{"compound": "TiO2", "space_group": "P6222", "system": "(10-11) surface, 7.8 Å film", "method": "DFT-PBE", "ionization energy [eV]": 7.87, "experiment": "TiO2 (phase not stated): ionisation energy 7.3 eV"}